First-principles data

In₅Te₆ in C2/m by DFT-r2SCAN => B_0 40 GPa
WAs2 in I4/mcm by SevenNet-l3i5 (machine-learned potential) => B_0 159 GPa